Computed values

GaN, B–Zn complex (B(Ga)–Zn(Ga)), charge 0, spin 1/2, about C1 symmetry, nucleus: Zn with 4 N at 2.01 to 2.14 Å, part of the defect, 3.83 Å from the atom with the most spin by DD-PBE0 on HSE06 geometries (remark: the isotropic part lacks core polarization) → isotropic ⁶⁷Zn hyperfine coupling a -0.49 MHz, axial ⁶⁷Zn hyperfine coupling b (A∥ = a + 2b) 0.08 MHz
AlN, Ca–Zn complex (Ca(Al)–Zn(Al)), charge -1, spin 1/2, about Cs symmetry, nucleus: Zn with 4 N at 1.99 to 2.03 Å, part of the defect, 2.03 Å from the atom with the most spin by PBEsol on HSE06 geometries (remark: the isotropic part lacks core polarization) → isotropic ⁶⁷Zn hyperfine coupling a -16.4 MHz, axial ⁶⁷Zn hyperfine coupling b (A∥ = a + 2b) 3.58 MHz
alpha-Al2O3 (R-3c), Zn–vacancy complex (Zn(Al)–V(Al)), charge -1, spin 3/2, about C1 symmetry, nucleus: Zn with 6 O at 1.93 to 2.18 Å, part of the defect, 4.69 Å from the atom with the most spin by DD-PBE0 on HSE06 geometries (remark: the ground state is unsure; the isotropic part lacks core polarization) → isotropic ⁶⁷Zn hyperfine coupling a -9.42 MHz, axial ⁶⁷Zn hyperfine coupling b (A∥ = a + 2b) 1.64 MHz
ZnO, Re incorporated on the Zn sublattice (Re(Zn)), charge +3, spin 1, about C3v symmetry, nucleus: Zn with 4 O at 1.95 to 2.09 Å, 3.46 Å from the atom with the most spin, mean of 3 alike by HSE06 hybrid DFT (remark: the isotropic part lacks core polarization) → isotropic ⁶⁷Zn hyperfine coupling a 4.27 MHz, axial ⁶⁷Zn hyperfine coupling b (A∥ = a + 2b) 0.39 MHz
bixbyite In2O3 (Ia-3), Zn on In's site next to Zn on In's site, charge -1, spin 1/2, on the In site with 6 O at a mean 2.18 Å and the In site with 6 O at a mean 2.19 Å, about C1 symmetry, nucleus: Zn with 6 O at 2.07 to 2.25 Å, part of the defect, 2.07 Å from the atom with the most spin by r2SCAN on HSE06 geometries (remark: this charge is never the stable one; the isotropic part lacks core polarization) → isotropic ⁶⁷Zn hyperfine coupling a -32.2 MHz, axial ⁶⁷Zn hyperfine coupling b (A∥ = a + 2b) 3.71 MHz
beta-Ga2O3, Sn–Zn complex (Sn(Ga)–Zn(Ga)), charge +1, spin 1/2, on the Ga site with 4 O at a mean 1.84 Å and the Ga site with 6 O at a mean 2.00 Å, about Cs symmetry, nucleus: Zn with 4 O at 1.87 to 2.02 Å, part of the defect, 2.02 Å from the atom with the most spin by r2SCAN on HSE06 geometries (remark: the isotropic part lacks core polarization) → isotropic ⁶⁷Zn hyperfine coupling a -27.5 MHz, axial ⁶⁷Zn hyperfine coupling b (A∥ = a + 2b) 4.93 MHz